Computed values

trigonal Zn$_{2}$Mg$_{2}$S$_{3}$Te (space group #156)
functional: HSE06
calculated E$_{g}$: 1.12 eV

Ti3NbAl4 (space group Pm)
functional: rSCAN
remark: doubtful: it includes the strain energy of another functional's geometry
E$_{form}$: -0.41 eV per atom

NbPtAl2 (space group P4/mmm), +0.75% uniaxial strain along [001]
functional: PBEsol
lowest optical phonon frequency at Γ (imaginary shown as negative): 87.59 cm-1

monoclinic In$_{2}$O$_{3}$ (indium sesquioxide) (space group #12)
functional: LMBJ
calculated lowest direct band-gap energy E$_{dir}$: 3.204 eV
expt.: In2O3 (cubic, Ia-3): band gap = 2.8 eV (direct)

La4Cu3Ge (space group Pmm2), +2.4% biaxial strain in the (001) plane
functional: PET-MAD-S 1.6 (machine-learned potential)
remark: without LO-TO splitting
highest optical phonon frequency at Γ: 166 cm-1

SnGe (space group F-43m), +1.5% biaxial strain in the (001) plane
functional: PBEsol
average DOS within approximately ±0.2 eV of the Fermi level: 0.059 states/eV per atom
energy difference ΔE with respect to the unstrained lattice: 3.288 meV per atom
mean in-plane normal stress in the tension-positive convention: 1.163 GPa

cinnabar-phase cadmium(II) telluride, +1% [1$\bar{1}$00] uniaxial strain, lateral dimensions fixed
functional: DD-RSH-CAM
calculated E$_{g}$: 0.95 eV
expt.: unstrained CdTe (phase not stated): band gap = 1.44 eV (300 K, direct; zincblende and wurtzite not distinguished)

monoclinic CdK$_{2}$SiS$_{3}$Te (space group #8)
functional: r²SCAN
remark: without LO-TO splitting
highest optical phonon frequency at Γ: 519 cm-1